Calculated properties

LC-ωPBE-D3(BJ)/SMD//B3LYP-D4 gives water-induced Ta–O bond scission in aqueous TaO(OH)2-OTaO(OH)2 (a molecular model of Ta2O5) (2 further explicit waters, in pure water, hydrolysis) (remark: this method missed its lab check; includes the metal's uptake of water; the metal may hold too few waters; forms with a further bridge, which can be much lower, were left out) a Gibbs energy of the reactant complex relative to the separated reactants (25 °C) of -67.6 kJ/mol and a Gibbs energy of the product complex relative to the separated reactants (25 °C) of -13.6 kJ/mol.
transition-state theory on RPBE//r2SCAN+rVV10 gives the reaction Si2Cl6(g) → Si2Cl5* + Cl* (dissociative adsorption; the two halves go to facing atoms of two dimer rows) at whichever two nearby dimer atoms give the lowest path (bare Ge and bare Ge) on adsorbate-free Ge(001)-(2×1) (2.56 nm² cell) (remark: r2SCAN+rVV10 missed its lab check on barriers) a log10 of the rate of crossing the barrier in s⁻¹ (from the gas at 1 Torr, per free site, 300 °C) of -8.3, a log10 of the rate of crossing the barrier in s⁻¹ (from the gas at 1 Torr, per free site, 400 °C) of -7.0 and a log10 of the rate of crossing the barrier in s⁻¹ (from the gas at 1 Torr, per free site, 500 °C) of -6.1.
binary-encounter-Bethe (BEB) theory on Hartree-Fock orbitals with an ωB97M-V threshold predicts that gaseous VBr2 (name: vanadium dibromide) (remark: not checked against measurements) has a peak total electron-impact ionization cross section of 11.3 Å² and an electron energy at the peak of the ionization cross section of 64 eV.
r2SCAN on HSE06 geometries gives Mg on Zr's site next to interstitial H in monoclinic ZrO2 (P21/c) (charge 0, spin 1/2, about C1 symmetry, nucleus: O with 1 H at 1.74 Å, 2 Zr at 2.07 to 2.12 Å and 1 Mg at 2.11 Å, 2.7 Å from the atom with the most spin) (remark: this charge is never the stable one) a quadrupole coupling eQVzz/h of ¹⁷O of 1.00 MHz and a net spin on the atom (in its Voronoi cell) of 0.041 electrons.
PBEsol ΔSCF on r2SCAN geometries gives a pair made of an O monovacancy and La-site Ca in rhombohedral LaAlO3 (charge +1, atom: Al with 5 O at 1.77 to 1.87 Å, 2.1 Å from the defect) (remark: such values missed their lab check, which had only other elements) a core-level Al 2p binding-energy shift (relative to the perfect crystal) of 0.17 eV.
r2SCAN+rVV10 gives an unsupported (001) nanosheet comprising 6 cationic layers of orthorhombic Pca21-Hf0.5Zr0.5O2 (polar axis c, Hf and Zr in alternate planes, with 1 HF taken up on each face per 26 Å² cell, faces named by its polarization as cut) (remark: not checked against measurements; the film left that phase as it relaxed, and what it became depends on the search) an excess energy per surface area (mean of both faces, relative to the crystal and free HF at 0 K) of 0.264 J/m² and an energy relative to the bulk monoclinic (P21/c) phase and free HF at 0 K of 112.1 meV per cation.
r2SCAN+rVV10 predicts that P42/nmc-phase ZrO2 whose cation sites are 12.5% Gd and whose O sites are 3.12% vacant, the vacancies compensating the dopant (clamped to the polar phase's (001) plane at 0% biaxial strain, in its own lowest orientation, one quasi-random Zr28Gd4O62 cell) (remark: this method missed its lab check; a more distorted form of the stress-free polar phase is lower; the tetragonal cell is distorted, and is tetragonal only on average) has an energy relative to the polar Pca21 film of -28.6 meV per formula unit.
DD-RSH-CAM gives F-site S in α-AlF3 (R-3c, No. 167) (remark: an unsure finite-size correction; the carriers may be the host's own; a charge may not be stable; the host's gap may be too wide; this method missed its lab check) a transition level above valence band (+5/+3) of 4.23 eV and a transition level below conduction band (+5/+3) of 11.30 eV.
PBEsol on r2SCAN+rVV10 geometries gives a shorted capacitor of wurtzite AlN (0001) between Pt(111) electrodes (8 cation planes thick, fcc Pt strained to fit the film, abrupt single-domain model, with 1/3 N added for each outermost cation at its top interface) (remark: not checked against measurements; an electrode reconstructed) a difference between the polarities in the two interfaces' mean electron barrier (polarized up minus down) of 0.20 eV and an energy difference between the polarities (polarized up minus down) of 0.14 J/m².
rev-vdW-DF2 gives an ordered monolayer of the carboxylic acid C7H6O2 (R-COOH → RCOO* + ½ H2, R = phenyl) on clean Pt(111) (remark: this kind of calculation missed its lab check) a packing density with the lowest energy per molecule (out of 3.75, 4.28 and 5) of 5.00 molecules/nm².
RPBE//rev-vdW-DF2 gives WBr5 on silicon-terminated tetragonal WSi2(112) with a pre-existing N(CH3)2 coverage of 3.2 per nm² (1.24 nm² cell) (remark: the same calculation in rev-vdW-DF2 missed its lab check on clean surfaces) an adsorption energy (negative if bound) of 1.59 eV and a change in adsorption energy from the clean surface (positive if weaker) of 3.34 eV.
r2SCAN+rVV10 gives a C atom (in C4H12NSi; bonded to 3 H and C; one of 2 alike) of the adsorbed product of the step SiH2(NEt2)2 → SiH2(NEt2)* + NEt2* on bare monoclinic HfO2(-111) (coverage 0.76 per nm²) (remark: the product may have lower forms) a bond length C-H of 1.09 Å, a bond length C-C of 1.51 Å and a height above the adsorbate-free surface's top heavy atom of 2.1 Å.